1. Cu3Au-type MnNi3(111), 6.1 Å film: DFT-PBEsol γ_surf 2.43 J/m2
2. TiSiO4(010) (Cmmm), 9.5 Å film: DFT-PBE γ_surf 1.07 J/m2
3. cubic GaAs(110), 12.2 Å film: DFT-PBE γ_surf 0.56 J/m2; vs expt.: surface energy 0.87 J/m² ((110) face, fracture energy, fracture experiments)
4. Si3CGe2(11-20) (P3m1), 9.1 Å film: DFT-r2SCAN (remark: doubtful: it includes the strain energy of another functional's geometry) γ_surf 0.69 J/m2
5. Co2FeAl (P4/mmm), (110) surface, 8.1 Å film: DFT-PBEsol (remark: doubtful: it includes the strain energy of another functional's geometry) γ_surf 2.69 J/m2
6. CoAl(10-10) (R-3m), 3.9 Å film: DFT-PBE γ_surf 1.68 J/m2
7. PbCdSSe(11-20) (R3m), 8.2 Å film: optB86b-vdW (remark: doubtful: it includes the strain energy of another functional's geometry) γ_surf 0.53 J/m2
8. InAlPAs (R3m), (11-20) surface, 8.2 Å film: PET-MAD-S 1.6 (machine-learned potential) γ_surf 0.66 J/m2
9. FeSi-type AuBe(001), 4.7 Å film: DFT-r2SCAN γ_surf 1.04 J/m2
10. K2TiF6 (P-3m1), (10-10) surface, 14.8 Å film: SevenNet-0 (machine-learned potential) γ_surf 0.20 J/m2
11. SnGeSb2Te5(010) (Cm), 12.2 Å film: MACE-MPA-0 (machine-learned potential) γ_surf 0.08 J/m2
12. hexagonal close-packed Tc(0001), 8.8 Å film: DFT-PBEsol γ_surf 2.54 J/m2
13. ilmenite MgSnO3(0001), 9.4 Å film: rigid-ion Morse (force field) γ_surf 0.99 J/m2
14. corundum-type In2O3 (R-3c), (10-11) surface, 9.2 Å film: PET-OMAD-S (machine-learned potential) γ_surf 1.56 J/m2
15. NiCu5(010) (C2/m), 7.5 Å film: PET-OMat-S (machine-learned potential) γ_surf 1.75 J/m2
16. B2 YRh (Pm-3m), (110) surface, 12.0 Å film: MACE-MPA-0 (machine-learned potential) γ_surf 1.13 J/m2
17. WSiC2(11-20) (P63mc), 6.2 Å film: DFT-PBEsol γ_surf 2.21 J/m2
18. TiVMnCo(110) (P4mm), 8.2 Å film: DFT-PBEsol γ_surf 2.62 J/m2
19. LiGaSe2 (I-42d), (110) surface, 6.2 Å film: DFT-r2SCAN γ_surf 0.47 J/m2
20. Zr2NbCN2 (Imm2), (010) surface, 6.8 Å film: DFT-PBEsol γ_surf 1.56 J/m2
21. Hg4ZnSeTe4(11-20) (R3m), 4.5 Å film: PET-OMat-S (machine-learned potential) γ_surf 0.08 J/m2
22. Li5In4(11-20) (P-3m1), 4.7 Å film: PET-OMAD-S (machine-learned potential) γ_surf 0.56 J/m2
23. NbNi3 (Pmmn), (100) surface, 6.3 Å film: DFT-r2SCAN γ_surf 2.33 J/m2
24. rock-salt TlBr(001) (Fm-3m), 6.8 Å film: PBE+rVV10L (remark: doubtful: it includes the strain energy of another functional's geometry) γ_surf 0.12 J/m2